Computed values

| formula | case | functional | ⁶⁹Ga quadrupole coupling constant [MHz] | asymmetry parameter of the electric-field-gradient (EFG) tensor | spin-up minus spin-down electron count in the atom's Voronoi cell [electrons] | local p-channel spin population (PAW-sphere projection) [electrons] | d-projected spin magnetization within the atom's PAW sphere [electrons] |
|---|---|---|---|---|---|---|---|
| hexagonal gallium mononitride | Ni_Ga center, charge 0, spin 3/2, about C3v symmetry, nucleus: Ga with 4 N at 1.94 to 1.95 Å, 3.18 Å from the atom with the most spin, mean of 6 alike | HSE06 | -1.69 | 0.59 | 0.004 | 0.001 | 0.004 |